## Mo3O5 (space group No. 14)
r²SCAN+U results
formation energy: -1.92 eV per atom

## CrAg2Si (space group No. 216)
r²SCAN results
formation energy: 0.25 eV per atom

## AgCo2Zr (space group No. 225)
r²SCAN results
formation energy: 0.07 eV per atom

## cubic Pt3Zr
r²SCAN results
formation energy: -1.10 eV per atom
experiment: Pt3Zr (P63/mmc): formation enthalpy = -552 kJ/mol (298 K)

## GaSc3O4 (space group No. 14)
r²SCAN results
formation energy: -3.20 eV per atom

## IrFeMn2 (space group No. 123)
r²SCAN results
formation energy: -0.25 eV per atom

## OsCu2SbO6 (space group No. 148)
r²SCAN+U results
formation energy: -1.06 eV per atom

## mullite-type PbAlO4B
r²SCAN+U+rVV10 results
formation energy: -2.61 eV per atom

## AlSc3Te6 (space group No. 8), no spin
r²SCAN+rVV10 results
formation energy: -1.22 eV per atom

## SnCo2Lu (space group No. 225)
r²SCAN results
formation energy: -0.28 eV per atom

## TiPb2O3 (space group No. 11)
r²SCAN+U+rVV10 results
formation energy: -2.09 eV per atom

## SnAuSrF7 (space group No. 1)
r²SCAN results
formation energy: -2.77 eV per atom

## Bi3ScAs4 (space group No. 31)
r²SCAN+rVV10 results
formation energy: -0.34 eV per atom

## RbLuSb2O7 (space group Ima2)
r²SCAN results
formation energy: -2.15 eV per atom

## AgNaF4 (space group No. 140)
r²SCAN results
formation energy: -1.91 eV per atom

## Co4Nd2CaSr (space group No. 25)
r²SCAN results
formation energy: 0.12 eV per atom